Simulation summary

[r²SCAN] Ga5N2As3 (space group Cm), neutral Ga vacancy (next to 4 As), 30-atom cell, from the pure elements: defect formation enthalpy ΔHf = 2.75 eV
[PBEsol] rhombohedral LiPtF6 (space group R-3, No. 148), neutral Pt on the Li site (Pt_Li), 32-site supercell, all Δμ = 0 relative to the elemental phases: defect formation enthalpy ΔHf = 4.18 eV
[PET-OMat-S (machine-learned potential)] rhombohedral GeBi2Te4 (space group R3m, No. 160), neutral Te-site vacancy (V_Te) (next to 3 Bi), 28-site supercell, all Δμ = 0 relative to the elemental phases (remark: doubtful: it includes the strain energy of another functional's geometry): defect formation enthalpy ΔHf = 1.41 eV
[PBEsol] S phase (MgCuAl2), neutral H interstitial defect (H_i), 32-site supercell, all Δμ = 0 relative to the elemental phases: defect formation enthalpy ΔHf = 0.39 eV